We ran r2SCAN0 on calcium ferrite-type magnesium aluminium oxide and found that its static dielectric constant is 14. Experiment gives MgAl2O4 (spinel, Fd-3m) a static permittivity of 8.4 (single crystal, 100 Hz to 100 kHz).
We ran r2SCANh on triclinic BaY2(SeO3)4 (P-1) and found that its static dielectric constant is 12.
We ran r2SCAN+U, with PBEsol+U's ε∞ on cubic In3VO6 (Ia-3) and found that its static dielectric constant is 12.
When tetragonal ordered PtSe0.25S0.75 (I-42m) is calculated with DFT-r2SCAN, the static dielectric constant is 14.
We ran r2SCAN0 on Pb2CrO5 (C2/m) and found that its static dielectric constant is 25.
When trigonal BaBPO5 (barium borophosphate) (P3221) is calculated with PBE0, the static dielectric constant is 8.
We ran DFT-HSE06 on CaTm2O4 (Pnma) and found that its static dielectric constant is 29.
When Be2TeSe (I-42d) is calculated with DFT-r2SCAN, the static dielectric constant is 8.
When double perovskite NiMnSc2O6 is calculated with r2SCAN, with HSE06's ε∞, the static dielectric constant is 21.
When orthorhombic NaAl5Ti2O12 (Pbam) is calculated with r2SCANh, the static dielectric constant is 18.
When monoclinic Na2ZnGeO4 (Pc) is calculated with r2SCAN+rVV10, the static dielectric constant is 6.
We ran r2SCAN+U, with HSE06's ε∞ on MgV2O5 (Cmcm) and found that its static dielectric constant is 7.